[PBEsol] F3InTl(1 0 1) slab [I4/mmm, No. 139], 12.7 Å thick film: calculated band gap = 0.00 eV
[PBEsol] Rb2HgGeSe4 [I-42m]: calculated band gap = 1.43 eV
[HSE06] Al4As4GaSb(1 0 0) slab [I-4m2, No. 119], 4.1 Å thick film: calculated band gap = 2.04 eV
[HSE06] C2N3Zr5(1 1 0) slab [I4/mmm, No. 139], 6.9 Å thick film: calculated band gap = 0.00 eV